First-principles data

TaNb2W3 (space group P2/m, no. 10) | DFT-PBEsol | N(E) within ~0.4 eV of E_F: 0.675 states/eV per atom | configurational energy (Amm2 ordering taken as zero): -6.645 meV/atom
InBiTe (space group P3m1, no. 156) | PBE+D3 | N(E) within ~0.4 eV of E_F: 0.527 states/eV per atom
HfWN2 (space group P-6, no. 174), (0001) plane strained biaxially by -0.75% | DFT-PBE | N(E) within ~0.4 eV of E_F: 0.156 states/eV per atom | E_strain: 2.577 meV/atom | average in-plane stress (tensile positive): -4.671 GPa
RhCo3Ni4Al8 (space group P4/mmm, no. 123), uniaxially strained by +2.4% along [001] | DFT-PBE | N(E) within ~0.4 eV of E_F: 0.489 states/eV per atom
WSiC2 (space group P3m1, no. 156), at 8 GPa | DFT (LDA) | N(E) within ~0.4 eV of E_F: 0.325 states/eV per atom
MnCd3 (space group P4/mmm, no. 123) | BLYP | N(E) within ~0.4 eV of E_F: 0.521 states/eV per atom | largest atomic spin magnetic moment: 3.855 Bohr magnetons
Mo3ReS8 (space group P-6m2, no. 187), (0001) plane strained biaxially by +1.6% | PBE+D3(BJ) | N(E) within ~0.4 eV of E_F: 0.277 states/eV per atom | E_strain: 5.534 meV/atom | average in-plane stress (tensile positive): 3.176 GPa
SnSSe (space group Imm2, no. 44), keeping the MoSSe lattice | DFT-PBE | N(E) within ~0.4 eV of E_F: 0.510 states/eV per atom
Pt2GeSi (space group Pm, no. 6) | DFT-PBEsol | N(E) within ~0.4 eV of E_F: 0.258 states/eV per atom
Mn2AuGa (space group P4/mmm) | DFT-PBE | N(E) within ~0.4 eV of E_F: 0.590 states/eV per atom | largest atomic spin magnetic moment: 3.408 Bohr magnetons
TaWN2 (space group P3m1, no. 156) | DFT-r2SCAN | N(E) within ~0.4 eV of E_F: 0.361 states/eV per atom
LuCu4Al8 (space group I4/mmm, no. 139) | DFT-PBE | N(E) within ~0.4 eV of E_F: 0.274 states/eV per atom
Sn5Ge5Si2 (space group Cm, no. 8), sheared by +1.8% between the [100] and [010] axes | DFT-PBE | N(E) within ~0.4 eV of E_F: 0.110 states/eV per atom | E_strain: 1.077 meV/atom | shearing stress (τ): 0.664 GPa
HfTiNb2Si8 (space group Imm2) | DFT-PBE | N(E) within ~0.4 eV of E_F: 0.403 states/eV per atom
NbMoSe2S2 (space group P3m1, no. 156), P3m1 site ordering, fraction of unlike pairs = 40% | DFT (LDA) | N(E) within ~0.4 eV of E_F: 0.376 states/eV per atom
Sr3Hf2TaO9 (space group P4/mmm, no. 123) | DFT-PBEsol | N(E) within ~0.4 eV of E_F: 0.143 states/eV per atom
V2Nb3Ta2C7 (space group R3m, no. 160), uniaxially strained by -1% along [0001] | DFT-PBEsol | N(E) within ~0.4 eV of E_F: 0.408 states/eV per atom | E_strain: 1.295 meV/atom | uniaxial normal stress (compression negative): -4.173 GPa
Chevrel-phase Mo6InSe8 (space group R-3), +2% biaxial strain in the (0001) plane | DFT-PBE | N(E) within ~0.4 eV of E_F: 0.566 states/eV per atom
Ba2CoS2Br2 (space group I4/mmm), no spin | DFT-PBE (remark: doubtful) | N(E) within ~0.4 eV of E_F: 0.828 states/eV per atom
TiNbC2 (space group R-3m, no. 166) | DFT-PBEsol | N(E) within ~0.4 eV of E_F: 0.314 states/eV per atom
CoNi4Si10 (space group R-3m, no. 166) | DFT-PBE | N(E) within ~0.4 eV of E_F: 0.225 states/eV per atom
Co3NiSi8 (space group Cmmm) | DFT-PBE | N(E) within ~0.4 eV of E_F: 0.258 states/eV per atom
NbSSe (space group P3m1, no. 156), (0001) plane strained biaxially by +0.8% | DFT-PBEsol (remark: doubtful) | N(E) within ~0.4 eV of E_F: 0.696 states/eV per atom
Sn2S2SeTe (space group P3m1, no. 156), uniaxially strained by -1.5% along [0001], zero transverse strain | PBE+D3(BJ) | N(E) within ~0.4 eV of E_F: 0.262 states/eV per atom | E_strain: 0.704 meV/atom | uniaxial normal stress (compression negative): -0.547 GPa
Ga4B2N3P3 (space group P3m1, no. 156), at 6 GPa | r2SCAN+rVV10 | N(E) within ~0.4 eV of E_F: 0.140 states/eV per atom
HfTi2Nb3C5N (space group Cm) | DFT-PBEsol | N(E) within ~0.4 eV of E_F: 0.295 states/eV per atom
ZnMn2Te4 (space group Fd-3m, no. 227) | DFT-PBEsol | N(E) within ~0.4 eV of E_F: 0.492 states/eV per atom | spin polarization near the Fermi level: 38.00 % | largest atomic spin magnetic moment: 3.673 Bohr magnetons
B6N5As (space group Amm2, no. 38) | revPBE+D3(BJ) | N(E) within ~0.4 eV of E_F: 0.085 states/eV per atom
La2Ag2ZnSn (space group Pc, no. 7), keeping the La2Pd2ZnSn lattice | DFT-r2SCAN | N(E) within ~0.4 eV of E_F: 0.658 states/eV per atom
tin ditelluride (space group Fd-3m, no. 227), (001) plane strained biaxially by +1.5% | DFT-r2SCAN | N(E) within ~0.4 eV of E_F: 0.545 states/eV per atom
Cr2WMoN4 (space group P3m1, no. 156), biaxially strained by +2.4% in the (0001) plane, cell otherwise fixed | DFT (LDA) | N(E) within ~0.4 eV of E_F: 0.595 states/eV per atom | E_strain: 27.75 meV/atom | average in-plane stress (tensile positive): 19.75 GPa
Al4B2N3As3 (space group P3m1) | DFT (LDA) | N(E) within ~0.4 eV of E_F: 0.184 states/eV per atom